DFT results

Formula  Space group  Method  Result
Zn4CdSe5  I-4m2  r2SCAN  r2SCAN λep at a hole doping of 0.05 h⁺/atom 0.123; r2SCAN ωln for hole doping of 0.05 per atom 11.4 meV; r2SCAN superconducting transition temperature from anisotropic theory with 0.05 holes per atom 0.0 K; r2SCAN Tc for p-type doping of 0.05 holes per atom 0.0 K
BiAu4Mg5  P4/mmm  Meep, on r2SCAN  wire-grid extinction ratio (ER) at λ = 193 nm 8.0 dB; wire grid polarizer transmission (193 nm) 22 %
Hg3AsF6  P-31m  r2SCAN+rVV10  net spin moment 0.00 μB/atom
BeMgTe2  I-42d  PBEsol, with HSE06's band energies  percentage of hole resistivity due to acoustic phonon scattering (rounded to the nearest 5%) 5 %; hole momentum relaxation time 38 fs; hole mobility parallel to the c axis of a uniaxial crystal 120 cm² V⁻¹ s⁻¹; mobility of holes along the most favourable axis, computed using full matrix elements 120 cm² V⁻¹ s⁻¹; abs(S) at nh = 10¹⁸ cm⁻³ (same model) 420 uV/K; hole density-of-states effective mass (HSE06 bands) 0.67 m_0